| Crystal | Space group | Case | Method | Remark | ΔH$_{f}$ [eV per atom] |
|---|---|---|---|---|---|
| monoclinic ZnGa$_{2}$PoTe$_{3}$ | Cm | - | LDA | doubtful: it includes the strain energy of another functional's geometry | -0.22 |
| tetragonal MoRh$_{8}$ | I4/mmm | - | HSE06 | doubtful: it includes the strain energy of another functional's geometry | -0.18 |
| InGa2Al2BAs6 | Cm | - | GGA-PBEsol | - | -0.17 |
| orthorhombic ZrTa$_{3}$Ga$_{2}$ | Fmm2 | - | GGA-PBEsol | - | -0.33 |
| trigonal AlIn$_{5}$Sb$_{6}$ | P31m | - | LDA | doubtful: it includes the strain energy of another functional's geometry | -0.08 |
| tetragonal HfMn$_{2}$Pt$_{9}$ | P4/mmm | - | HSE06 | - | -0.83 |
| monoclinic Ta$_{4}$Pt$_{4}$Si$_{3}$Ge | Cm | - | GGA-PBEsol | - | -0.54 |
| monoclinic Ba$_{2}$Zr$_{3}$O$_{8}$ | C2/m | - | MACE-MPA-0 (machine-learned potential) | - | -3.37 |
| monoclinic Hf$_{2}$Te | C2/m | - | HSE06 | doubtful: it includes the strain energy of another functional's geometry | -0.59 |
| rhombohedral Y$_{3}$Se$_{2}$ | R$\bar{3}$c | - | HSE06 | doubtful: it includes the strain energy of another functional's geometry | -1.50 |
| BaLaPd2Ga2 | P-3m1 | - | GGA-PBEsol | - | -0.69 |
| orthorhombic CoAg$_{2}$Ni$_{6}$Cu$_{6}$ | Fmm2 | - | r²SCAN | - | 0.13 |
| In2AlPSb2 | I-4m2 | - | GGA-PBEsol | - | -0.10 |
| tetragonal IrNiSn$_{4}$ | P4/mmm | - | HSE06 | doubtful: it includes the strain energy of another functional's geometry | -0.29 |
| orthorhombic UAu$_{2}$Al$_{2}$ | Cmme | - | r²SCAN | not the ground state; doubtful: it includes the strain energy of another functional's geometry | -0.53 |
| monoclinic CdBiS$_{2}$Cl | C2/m | - | GGA-PBEsol | - | -0.69 |
| ScIrCoSn | F-43m | - | HSE06 | doubtful: it includes the strain energy of another functional's geometry | -0.80 |
| MgZn3S2Te2 | Pm | - | r2SCAN+D3(BJ)-ATM | - | -0.83 |
| Ti2SbTe2 | R-3m | - | rVV10 | - | -0.49 |
| rhombohedral SrPuO$_{4}$ | R$\bar{3}$m | - | GGA-PBEsol | - | -2.89 |
| orthorhombic HfZr$_{2}$CoNi$_{2}$Al$_{3}$ | Amm2 | - | r²SCAN | - | -0.61 |
| orthorhombic BeCd$_{2}$Te$_{3}$ | Cmc2$_{1}$ | - | r²SCAN | - | -0.51 |
| HfTa2TiSe8 | Cm | - | rVV10 | - | -0.94 |
| LaCdGa2Al4 | P4/mmm | - | rSCAN | doubtful: it includes the strain energy of another functional's geometry | -0.24 |
| Ba2SiSe2S2 | P21/m | - | r²SCAN | - | -1.79 |
| LaCuZnGa2 | I-4m2 | - | LDA | doubtful: it includes the strain energy of another functional's geometry | -0.50 |
| SrCaSCl2 | P2/m | - | vdW-DF-C09 | - | -2.66 |
| monoclinic FeNb$_{2}$S$_{6}$ | C2/m | atomically thin sheet, 1 layer | r2SCAN+rVV10 | - | -0.94 |
| tetragonal Ba$_{3}$O$_{2}$ | I4$_{1}$md | - | optB88-vdW | doubtful: it includes the strain energy of another functional's geometry | -2.18 |
| monoclinic Pd$_{4}$Au$_{3}$Sn$_{2}$ | C2/m | - | HSE06 | doubtful: it includes the strain energy of another functional's geometry | -0.45 |
| monoclinic Hf$_{2}$ZrPt$_{2}$Se$_{10}$ | Cm | - | PET-MAD-S 1.6+D3(BJ) (machine-learned potential) | - | -1.09 |
| hexagonal Ca$_{6}$Cu$_{6}$AsP$_{3}$Sb$_{2}$ | P$\bar{6}$ | - | GGA-PBEsol | - | -0.74 |